amorphous InGaZnO4, O atom (bonded to 3 In; 3.59 Å from the defect) at an O vacancy holding one H (charge -1; as H on metal; the missing O was bonded to 2 Ga and 1 Zn; nearest metals Ga at 1.9 Å, Zn at 2.1 Å, Ga at 2.7 Å, Ga at 3.1 Å and Zn at 3.4 Å) / LAK on r2SCAN geometries (remark: such values missed their lab check; a learned potential made the glass; it may ionize in a larger cell; metals trap two of the electrons, and in HSE06 such forms are almost never as stable as charge +1) / ¹⁷O quadrupolar coupling constant C_Q: 4.24 MHz